Calculated properties

Within transition-state theory on r²SCAN+rVV10 (no better than guessing on published processes), the initial uptake of tricarbonyl(trimethylenemethane)ruthenium after the inhibitor (dimethylamino)trimethylsilane (100 Pa; a full layer wherever it stays) on bare Ru(0001) versus amorphous Si2N2O with 1.7 NH2, 3.4 OH and 3.4 NH per nm² (precursor at 10 Pa) (remark: this method missed its lab check on sticking probabilities; first steps on ideal surfaces, not a film's selectivity; one patch of a glass that a learned potential made; the slab has a lower form; this approach missed its lab check on selectivity; uptake on Ru(0001) is rough; uptake on Si2N2O is rough) is found to have a base-10 logarithm of the uptake rate on Ru(0001) relative to Si₂N₂O at 150 °C of 17.9, a base-10 logarithm of the uptake rate on Ru(0001) relative to Si₂N₂O at 250 °C of 14.2 and a base-10 logarithm of the uptake rate on Ru(0001) relative to Si₂N₂O at 350 °C of 11.7.